First-principles data

Rb4CdF6 (R-3c) by DFT-r2SCAN => distance between the nearest cadmium and fluorine atoms 2.25 Å, distance between the nearest rubidium and fluorine atoms 2.74 Å
C4H12I5N (C2/c) by r²SCAN+rVV10 => distance between the nearest carbon and hydrogen atoms 1.09 Å, distance between the nearest carbon and nitrogen atoms 1.49 Å, I–I nearest-neighbor distance 2.84 Å